Compound, Space group, Case, Functional, Average distance from the dopant atom to the nearest neighboring atom [Å], per-atom volume change ΔV/V_0 [%]
Ta2Cr2O11, "R-3m, #166", "sulfur at the oxygen position (S(O)) (site 3 of 3), substitution level 1/22", r²SCAN+rVV10, 2.077, 3.162